formula & method & remark & result \\
\hline
substitutional defect Co_W in an unsupported 2H-WSe2 sheet one monolayer thick & dielectric-dependent range-separated hybrid r2SCAN & - & most stable charge with Fermi level in mid gap 0.00 e; highest stable charge 1 e; lowest stable charge -2 e \\
S vacancy (V_S) in an unsupported 2H-WS2 monolayer & HSE06 hybrid DFT & - & most stable charge with Fermi level in mid gap 0.00 e; highest stable charge 0.00 e; lowest stable charge -1 e \\
substitutional defect Ti_Se in an unsupported 2H-MoSe2 sheet one monolayer thick & rev-vdW-DF2 & - & most stable charge with Fermi level in mid gap 0.00 e \\
C on Sn's site in free-standing monolayer 1T-SnS2 & r2SCAN+rVV10 & a further charge may be stable & most stable charge with Fermi level in mid gap 0.00 e \\
Si on an outer site of N in free-standing monolayer WSi2N4 & dielectric-dependent range-separated hybrid r2SCAN & - & most stable charge with Fermi level in mid gap -1 e; highest stable charge 0.00 e; lowest stable charge -1 e \\
adsorbed H atom on an isolated single layer of 2D arsenic in the buckled honeycomb phase & HSE06 hybrid DFT & - & most stable charge with Fermi level in mid gap 0.00 e; highest stable charge 1 e; lowest stable charge -1 e \\
one Au adatom on the Se-terminated face of free-standing Janus MoSSe monolayer (2H phase) & HSE06 hybrid DFT & - & most stable charge with Fermi level in mid gap 0.00 e; highest stable charge 1 e; lowest stable charge -1 e \\
N on Sb's site in free-standing monolayer antimonene (buckled honeycomb) & r2SCAN+rVV10 & - & most stable charge with Fermi level in mid gap 0.00 e \\
freestanding 2H-phase MoS2 monolayer with one Mo atom replaced by Re under 2% in-plane biaxial compression & r2SCAN+rVV10 & - & most stable charge with Fermi level in mid gap 1 e \\
chlorine adatom on free-standing single-layer phosphorene & rev-vdW-DF2 & - & most stable charge with Fermi level in mid gap 0.00 e \\
Pt adsorbed on free-standing single-layer 2H-MoTe2 & r2SCAN+rVV10 & - & most stable charge with Fermi level in mid gap 0.00 e \\
substitutional Nb on the Mo site in freestanding MoSi2N4 monolayer & r2SCAN+rVV10 & - & most stable charge with Fermi level in mid gap -1 e \\
nitrogen on the boron site in freestanding monolayer h-BN & r2SCAN+rVV10 & - & most stable charge with Fermi level in mid gap 0.00 e \\
substitutional Cl on the Te site in freestanding GaTe monolayer & rev-vdW-DF2 & - & most stable charge with Fermi level in mid gap 1 e \\
adsorbed O atom on suspended monolayer SnS with the puckered, black-phosphorus-like structure & HSE06 hybrid DFT & - & most stable charge with Fermi level in mid gap 0.00 e; highest stable charge 2 e; lowest stable charge -2 e \\
F adatom on freestanding monolayer 1T-ZrSe2 & dielectric-dependent range-separated hybrid r2SCAN & a charge is only barely stable & most stable charge with Fermi level in mid gap -1 e; highest stable charge 1 e; lowest stable charge -1 e \\
Te_Se in free-standing monolayer 1T-SnSe2 & rev-vdW-DF2 & - & most stable charge with Fermi level in mid gap 0.00 e \\
Au_S in free-standing monolayer 1T-HfS2 & HSE06 hybrid DFT & - & most stable charge with Fermi level in mid gap 1 e; highest stable charge 1 e; lowest stable charge 0.00 e \\
Ir on Pt's site beside a vacancy of Se in free-standing monolayer 1T-PtSe2 & HSE06 hybrid DFT & - & most stable charge with Fermi level in mid gap 0.00 e; highest stable charge 1 e; lowest stable charge -1 e \\
an adatom of Au on free-standing monolayer GeSe (puckered) & HSE06 hybrid DFT & - & most stable charge with Fermi level in mid gap 0.00 e; highest stable charge 1 e; lowest stable charge -1 e \\
O on Se's site in free-standing monolayer GaSe & dielectric-dependent range-separated hybrid r2SCAN & - & most stable charge with Fermi level in mid gap 0.00 e; highest stable charge 0.00 e; lowest stable charge -1 e \\
substitutional B on the Se site in freestanding InSe monolayer & rev-vdW-DF2 & - & most stable charge with Fermi level in mid gap 0.00 e \\
O on Te's site in free-standing monolayer 2H-WTe2 & r2SCAN+rVV10 & - & most stable charge with Fermi level in mid gap 0.00 e \\
Te on S's site in free-standing monolayer 1T-PtS2 & dielectric-dependent range-separated hybrid r2SCAN & a charge is only barely stable & most stable charge with Fermi level in mid gap 0.00 e; highest stable charge 1 e; lowest stable charge -1 e \\